Simulation summary

Compound & Theory & Remark & Result \\
\hline
surface reaction Ti(N(CH3)2)2Cl2(ads) + Al(CH3)3(ads) → Ti(N(CH3)2)2Cl(ads) + Al(CH3)3Cl(ads) on aluminum-terminated Al3Ti(110) & rev-vdW-DF2 & this method missed its lab check; only an estimate, as no saddle converged & ETS − EIS, with the reactants adsorbed separately as the initial state 0.85 eV \\
gas-phase dissociative electron attachment e⁻ + ZnEtPh → ZnEt + Ph⁻ & ωB97M-V//ωB97X-D3(BJ) & not checked against measurements & thermochemical threshold Eth(0 K) 2.38 eV \\